Computed values

When the (110) surface of Cd(IO3)F (P212121) is calculated with band alignment (HSE06, as a correction to r2SCAN), the ΔEc vs cubic SiC (HSE06) is 1.67 eV, the HSE06 valence band offset (hole barrier) from cubic SiC is 1.53 eV and the minimum band offset relative to cubic SiC at the most stable surface (HSE06) is 1.53 eV.
We ran band alignment (HSE06, as a correction to r2SCAN) on the (100) facet of double perovskite Ba2CaTeO6 (remark: from the mean of two faces 0.9 eV apart; about 1.5 eV more on a face of like energy) and found that its ΔEc vs cubic SiC (HSE06) is 3.84 eV.
We ran band alignment (HSE06, as a correction to r2SCAN) on the (100) facet of olivine-type calcium orthogermanate (against: SiC) and found that its ΔEc vs cubic SiC (HSE06) is 4.17 eV, its HSE06 valence band offset (hole barrier) from cubic SiC is -0.94 eV and its minimum band offset relative to cubic SiC at the most stable surface (HSE06) is -0.94 eV.
When the (001) facet of Hf2GeSiO8 (#82) is calculated with band alignment (HSE06, as a correction to r2SCAN), the ΔEc vs cubic SiC (HSE06) is 1.97 eV, the HSE06 valence band offset (hole barrier) from cubic SiC is 2.28 eV and the minimum band offset relative to cubic SiC at the most stable surface (HSE06) is 1.97 eV.